First-principles data

We ran ωB97X-D3(BJ) on the protolytic cleavage of a ligand from MoF5 by CH3CH(CH3)OH yielding Mo(CH3CH(CH3)O)F4 and HF in the gas phase and found that its Mo-O distance (new bond in the first product) is 1.81 Å, its Mo-O Mayer bond order (new bond in the first product) is 1.17, its Hirshfeld charge on the Mo in the first product is 1.01 e, its H-F distance (new bond in the second product) is 0.93 Å and its H-F Mayer bond order (new bond in the second product) is 0.97.